monoclinic Ag2 Cd1 Se3 Sn1 Te1 in Cm, #8 by HSE -> mean electron mass 0.09 electron masses
orthorhombic Ag2 Ge1 S3 in Cmc21, #36, biaxially strained by +1.6% in the (100) plane by r²SCAN -> mean electron mass 0.17 electron masses
monoclinic C2H4N2Se2 in P21/c, #14 by vdW-DF-cx -> mean electron mass 1.15 electron masses
monoclinic Br2 Cl2 Na1 Tl1 in Cm, #8 by r2SCAN+D3(BJ) -> mean electron mass 0.48 electron masses
orthorhombic Cl2 Li5 P1 S4 in Amm2, #38, -4.5% [010] uniaxial strain by LDA -> mean electron mass 1.21 electron masses
rhombohedral Ag3 As1 O3 in R3c, #161 by GGA-PBEsol -> mean electron mass 1.15 electron masses
rhombohedral KNbO3, biaxially strained by -3% in the (11-20) plane by SCAN+rVV10 -> mean electron mass 0.47 electron masses
cubic CsPbBr3 in Pm-3m, #221 by GGA-PBEsol -> mean electron mass 0.19 electron masses
orthorhombic Ba1 O6 Pb1 Ti2 in Pmm2, #25, lattice parameters set to BaPbSn2O6 values by TPSS (remark: doubtful) -> mean electron mass 0.84 electron masses
HgPbZn8Se6Te4 in C2 by GGA-PBEsol -> mean electron mass 0.17 electron masses
β-tetrathiafulvalene (C6H4S4), at a pressure of 1.5 GPa by r2SCAN+D3(BJ) (remark: doubtful) -> mean electron mass 2.47 electron masses
monoclinic C11H7N in P21, #4 by HSE06+D3(BJ) -> mean electron mass 2.76 electron masses
tetragonal K1 Li4 Rb3 Te4 in I4mm, #107 by LDA -> mean electron mass 0.23 electron masses
rhombohedral C1 O1 Se1 in R3m, #160, at a pressure of 1 GPa by r2SCAN+D3(BJ) (remark: doubtful) -> mean electron mass 1.38 electron masses
rhombohedral Ba1 Mg1 O6 Sn2 in R3, #146 by MS1 -> mean electron mass 0.30 electron masses
monoclinic C12H8AuN5O3 in C2, #5, +1.5% equibiaxial strain in (001), other strain components zero by HSE06+D3(BJ) -> mean electron mass 3.21 electron masses
monoclinic Lu2 O7 Si2 in C2/m, #12, sheared by +1.12% between the [001] and [010] axes by r²SCAN -> mean electron mass 0.48 electron masses
trigonal Al1 Ga3 N4 in P3m1, #156, -1.6% [0001] uniaxial strain by GGA-PBEsol -> mean electron mass 0.21 electron masses
orthorhombic Ga5 Sb3 Se3 in Pmm2, #25 by GLLB-SC (remark: doubtful) -> mean electron mass 0.08 electron masses
Cu4Hg2SiGeS8 in Amm2 by LAK -> mean electron mass 0.17 electron masses
monoclinic Bi2 S1 Se3 in Cm, #8 by r2SCAN+D3(BJ) (remark: doubtful) -> mean electron mass 0.26 electron masses
rhombohedral Cl3 Ge1 Rb1 in R-3, #148 by GGA-PBEsol -> mean electron mass 1.09 electron masses
HfTeHI in R3m, +4.5% shear strain between [1-100] and [0001] by SOGGA11 (remark: doubtful) -> mean electron mass 0.72 electron masses
cubic Al1 Ir1 Li1 Nb1 in F-43m, #216 by MVS -> mean electron mass 0.29 electron masses
monoclinic Ba2 Pb1 Sr1 Te4 in P2/m, #10 by WC (remark: doubtful) -> mean electron mass 0.25 electron masses
triclinic C16H12N2O8PtS4 in P-1, #2 by TM -> mean electron mass 1.36 electron masses
langasite-type Ca3Al3Si2NbO14 by HSE (remark: doubtful) -> mean electron mass 2.72 electron masses
orthorhombic As3 Ga4 In1 P2 in Imm2, #44 by SCAN -> mean electron mass 0.06 electron masses
Mo3WS8 in Imm2 by GFN1-xTB (tight binding) -> mean electron mass 0.79 electron masses
HfZr2S5Te in P1 by r2SCAN+D3(BJ) (remark: doubtful) -> mean electron mass 0.62 electron masses
C16H10ZnN4O2 in P-1 by HSE06+D3(BJ) (remark: doubtful: the cell isn't fully relaxed) -> mean electron mass 4.87 electron masses
monoclinic Ca2 Cr2 Cu2 S5 Te1 in Pm, #6 by HSEsol (remark: doubtful) -> mean electron mass 0.68 electron masses